[WC] PbTiO3 (Pm-3m), on the lattice of PbHfO3 (remark: doubtful): directional harmonic mean hole mass ⟨1/mh*⟩⁻¹ = 1.790 m_e
[GGA-PBEsol] Hf2MoN4Zr (P3m1, No. 156), pressurized to 7.5 GPa: lattice constant a = 3.008 Å, lattice parameter c = 11.31 Å, mass density = 11.24 g cm⁻³, average nearest-neighbor distance = 2.219 Å, shortest Zr–neighbor distance in the first coordination shell = 2.288 Å, maximum first-shell bond length around zirconium = 2.302 Å